First-principles data

## W (No. 229), randomly distributed substitutional Cl on W sites, defect-to-lattice-site ratio 12.0:100
r2SCAN on PBEsol geometries results
remark: the lattice partly rebuilt itself on relaxing
approximate W share of the projected DOS at the Fermi level: 97 %
approximate Cl share of the projected DOS at the Fermi level: 3 %

## Mo (No. 229), randomly distributed substitutional Ga on Mo sites, defect-to-lattice-site ratio 12.0:100
r2SCAN on PBEsol geometries results
approximate Mo share of the projected DOS at the Fermi level: 96 %
approximate Ga share of the projected DOS at the Fermi level: 4 %